Simulation summary

[HSE06] Hg2Be5S7 [I-4m2]: conduction-band effective mass = 0.42 mₑ
[LDA] C5H4P2O3Se2 [P-1], at a pressure of 2 GPa (remark: doubtful): conduction-band effective mass = 2.05 mₑ